Formula & System & Theory & Remark & Cl 2p3/2 core-level binding energy relative to E_F (calibrated against one experimental peak) [eV] \\
\hline
clean (111) surface of iridium & Cl atom (bonded to Si, and to Ir of the surface) of intact adsorbed SiMe2Cl2, surface concentration Γ = 0.98 nm⁻² & r²SCAN ΔSCF on r²SCAN+rVV10 geometries & its lab check passed, but had no case like this; at best metastable, as a reacted form is lower & 199.32 \\
clean NiSi(010) slab (Miller indices referred to the Pnma cell with b shortest) & Cl atom (bonded to Ge, and to Si of the surface) of intact adsorbed GeCl4, surface concentration Γ = 0.89 nm⁻² & r²SCAN ΔSCF on r²SCAN+rVV10 geometries & its lab check passed, but had no case like this; the thin slab distorts; the surface is metastable, as it has a lower form; partly dissociated, with a bond stretched by over 18%; at best metastable, as a reacted form is lower & 199.13 \\